r2SCAN meta-GGA predicts that a neutral Ni-on-Fe antisite (next to 6 Fe and 6 Ni) in NiFe (Fmmm) (32-atom cell) has an average DOS within approximately ±0.4 eV of the Fermi level of 0.727 states/eV per atom, a spin polarisation near the Fermi level of -62.91 %, a net magnetic moment of the simulation cell (spin only) of 53.44 μB and a max. atomic spin moment m<sub>s</sub> of 2.961 μB. RPBE gives the (110) surface of RbAu (#221) (11.9 Å film) a calculated E<sub>g</sub> of 1.02 eV. DFT (PBE) predicts that NiAl<sub>2</sub> (#11) has a lattice constant a of 4.462 Å, a b of 2.805 Å, a lattice parameter c of 6.576 Å, a density of 4.551 g/cm^3, a mean nearest-neighbor separation of 2.500 Å and a conventional-cell β of 92.54 °. DFT (PBE) gives the (100) surface of ε-Ag<sub>3</sub>Sn (#59) (7.2 Å film) an average DOS within approximately ±0.2 eV of the Fermi level of 0.290 states/eV per atom. DFT (PBEsol) gives a neutral Rh monovacancy in RhTe (#194) (32-atom cell, Rh-rich) a formation energy of -0.05 eV. DFT (PBE) predicts that ordered Si<sub>0.5</sub>Ge<sub>0.25</sub>Sn<sub>0.25</sub> (#156) has a lattice constant a of 4.093 Å, a lattice parameter c of 6.821 Å, a density of 4.153 g/cm^3, a mean nearest-neighbor separation of 2.478 Å and a minimum pair distance r<sub>min</sub> (H atoms omitted) of 2.428 Å. rev-vdW-DF2 predicts that the (100) surface of ordered W<sub>0.5</sub>Mo<sub>0.5</sub> (#65) (9.4 Å film) has an average DOS within approximately ±0.2 eV of the Fermi level of 1.208 states/eV per atom. PW91 predicts that the (110) surface of AlScGaN<sub>3</sub> (#107) (8.6 Å film) has a conduction band minimum below the vacuum level of 2.65 eV. DFT-LDA predicts that O substituting for N in LiCa3MgB3N6 (R-3m) (1 in 12) (remark: doubtful: the moment doesn't fit the electron count, so bands are partly filled on this k-mesh) has a net magnetic moment of the simulation cell (spin only) of 0.786 μB and a max. atomic spin moment m<sub>s</sub> of 0.052 μB. r2SCAN meta-GGA gives Ti2SSe2Te (P-3m1) an average DOS within approximately ±0.4 eV of the Fermi level of 0.478 states/eV per atom. PET-OMat-S (machine-learned potential) predicts that the (001) surface of face-centered cubic Li (4.3 Å film) has a γ<sub>surf</sub> of 0.45 J/m². DFT (PBEsol) predicts that Ge3Si3N8 (C2) has a calculated maximum gap around the Fermi energy of 2.943 eV and a calculated energy of the lowest unoccupied state relative to the highest occupied state of 2.943 eV. DFT-LDA gives a neutral B monovacancy (site 2 of 2) in VMoB<sub>4</sub> (#47) (24-atom cell) an average DOS within approximately ±0.4 eV of the Fermi level of 0.392 states/eV per atom. DFT (PBE) gives Mg<sub>6</sub>CdZnSe<sub>8</sub> (#65) a calculated maximum gap around the Fermi energy of 0.260 eV and a calculated energy of the lowest unoccupied state relative to the highest occupied state of 0.260 eV. r2SCAN meta-GGA predicts that a neutral Al vacancy (site 1 of 4) in Au4Al5Zn3 (P-42m) (24-atom cell, from the pure elements) (remark: doubtful: it includes the strain energy of another functional's geometry) has a formation energy of 1.71 eV. MACE-MPA-0+D3(BJ) (machine-learned potential) predicts that Sn<sub>2</sub>GeSiO<sub>8</sub> (#2) has a B<sub>0</sub> of 211 GPa.